MgMn2Si4O12 (P-1) / r²SCAN+U+rVV10 / exfoliation energy normalised by in-plane area 15.2 meV/Å^2
SSeW (Pm, no. 6) / vdW-DF3-opt2 / exfoliation energy normalised by in-plane area 22.7 meV/Å^2
F8OV2 (Cc, no. 9) / r²SCAN+U+rVV10 / exfoliation energy normalised by in-plane area 15.6 meV/Å^2
BrC2HfNb9P7S (R3m, no. 160) / r²SCAN+D4 / exfoliation energy normalised by in-plane area 31.0 meV/Å^2 / exfoliation energy excluding the vdW contribution 16.9 meV/Å^2
H2Hf2N3 (R-3m, no. 166) / r²SCAN+D4 / exfoliation energy normalised by in-plane area 25.5 meV/Å^2
InTe3 (P-3m1, no. 164) / r²SCAN+rVV10 / exfoliation energy normalised by in-plane area 16.1 meV/Å^2 / exfoliation energy excluding the vdW contribution 3.5 meV/Å^2
Bi3La2Sr2 (R-3m, no. 166) / r²SCAN+rVV10 / exfoliation energy normalised by in-plane area 40.5 meV/Å^2 / exfoliation energy excluding the vdW contribution 33.3 meV/Å^2
BrSeTa (Pmn2_1, no. 31) / vdW-DF-cx / exfoliation energy normalised by in-plane area 19.0 meV/Å^2
S2Ta3 (I4/mmm, no. 139) / r²SCAN+rVV10 / exfoliation energy normalised by in-plane area 35.6 meV/Å^2 / exfoliation energy excluding the vdW contribution 8.7 meV/Å^2
Ba3SbTe (P3m1) / r²SCAN+rVV10 / exfoliation energy normalised by in-plane area 30.7 meV/Å^2 / exfoliation energy excluding the vdW contribution 24.6 meV/Å^2
InSe (P3m1, no. 156) / r²SCAN+rVV10 / exfoliation energy normalised by in-plane area 15.8 meV/Å^2 / exfoliation energy excluding the vdW contribution 4.1 meV/Å^2
PdSnTe3 (R-3m, no. 166) / r²SCAN+rVV10 / exfoliation energy normalised by in-plane area 33.0 meV/Å^2 / exfoliation energy excluding the vdW contribution 14.7 meV/Å^2
GeNb4Se8 (P6_3mc, no. 186) / r²SCAN+rVV10 / exfoliation energy normalised by in-plane area 28.7 meV/Å^2 / exfoliation energy excluding the vdW contribution 6.1 meV/Å^2
Ta14S29 (P1) / r²SCAN+rVV10 / exfoliation energy normalised by in-plane area 18.6 meV/Å^2
Hf2O3Te (Pcca) / r²SCAN+rVV10 / exfoliation energy normalised by in-plane area 23.4 meV/Å^2
2H-WSe2 (P63/mmc) / r²SCAN+rVV10 / exfoliation energy normalised by in-plane area 23.2 meV/Å^2